Computed values

r2SCAN gives NaPdF₆ (R-3) a ρ of 3.71 g cm⁻³, an energy above the lowest-energy combination of other phases of -12 meV/atom, a cohesive energy of 3.02 eV per atom and an electronic density of states at the Fermi level N(EF) of 0.72 per eV per atom.
r2SCAN predicts that NaW₂O₆ (P4/mmm) has an average volume per atom of 12.5 Å^3/atom.
r2SCAN gives CaNi₆ (I4/mmm) a largest atomic magnetic moment of 0.67 μ_B, a magnetization of 0.44 T, an abs((N_↑ − N_↓)/(N_↑ + N_↓)) at EF of 61 % and a min(E_non-FM) − EFM of 30 meV per magnetic atom.
r2SCAN+rVV10 predicts that Ba₄Bi₂O (I4mm) has a calculated energy band gap of 0.86 eV.
r2SCAN predicts that the (1 1 0) ScNbC₂ surface (P4/mmm) has a workfunction of 4.32 eV.
r2SCAN gives NbRh₃Be (Pm-3m) a calculated energy band gap of 0.00 eV.
r2SCAN gives LiCa₂Ga (Fm-3m) a ρ of 2.49 g cm⁻³, an energy above the lowest-energy combination of other phases of -4 meV/atom, a cohesive energy of 2.45 eV per atom and an electronic density of states at the Fermi level N(EF) of 0.55 per eV per atom.
HSE06 gives Cs2TlGaF6 (Fm-3m) an average volume per atom of 19.8 Å^3/atom.
the learned potential PET-MAD, at its own relaxed structure and not DFT's predicts that half-Heusler sodium zinc antimonide has a relaxed volume (MLIP only) of 22.89 Å^3/atom, a formation energy E_f from a purely MLIP-based relaxation of -0.384 eV per atom and an energy above hull (E_hull) from relaxation with only a machine learning interatomic potential of 51 meV/atom.
r2SCAN+rVV10 gives TaTcTe4 (Pc) a calculated smallest valence-to-conduction band separation at the same k-point of 0.88 eV.
DD-RSH-CAM with spin-orbit coupling predicts that Ag₄(AsO₄)Cl (I-4) has a calculated energy band gap of 2.86 eV.
PBE gives CsCuMn₃S₄ (Ima2) a largest atomic magnetic moment of 3.64 μ_B, a magnetization of 0.00 T and a min(E_non-FM) − EFM of -584 meV per magnetic atom.
r2SCAN predicts that Zr₂Co₃Os (R-3m) has a ΔHf of -0.29 eV per atom.
HSE06 predicts that Na2MgSe2 (Ibam) has a magnetic moment of 0.00 μB/atom.
r2SCAN gives K2Mn4S5 (C2/m) a largest atomic magnetic moment of 4.24 μ_B and a magnetization of 0.86 T.
the learned potential PET-OMATPES, at its own relaxed structure and not DFT's predicts that BaCoP (P63/mmc) has a MLIP-relaxed volume of 23.45 Å^3/atom, a ML-potential energy of formation for structures optimised with the same potential of -0.710 eV per atom and a ΔE_MLIP vs. competing phases (all phases MLIP-relaxed) of 202 meV/atom.
r2SCAN gives Ti₄CoGeSb₂ (I4/mcm) (spin polarisation off) an average volume per atom of 16.6 Å^3/atom.
r2SCAN gives Hf₂Ta₃C₃N₂ (I4/mmm) an incompressibility of 306 GPa.
r2SCAN+U+rVV10 predicts that RbFeI₄ (P-1) has a ΔHf of -0.69 eV per atom.
r2SCAN predicts that CsRuO₂ (I-42d) has a largest atomic magnetic moment of 1.35 μ_B, a magnetization of 0.00 T, an abs((N_↑ − N_↓)/(N_↑ + N_↓)) at EF of 0.0 % and a min(E_non-FM) − EFM of -115 meV per magnetic atom.
r2SCAN predicts that MgPd₃H (Pm-3m) has a magnetic moment of 0.00 μB/atom.
r2SCAN+U predicts that Sr₂FeRuO₆ (P-1) has an average volume per atom of 12.1 Å^3/atom.
r2SCAN+rVV10, from the elastic constants predicts that CaAl2Si2-type BaCd₂As₂ (P-3m1) has a compressional wave speed in the polycrystal of 3.87 km/s, a shear-wave speed in the polycrystal of 2.21 km/s and a Debye temperature (TD) derived from the elastic tensor of 242 K.
r2SCAN predicts that TlLu5S8 (C2/m) has a ΔHf of -2.11 eV per atom.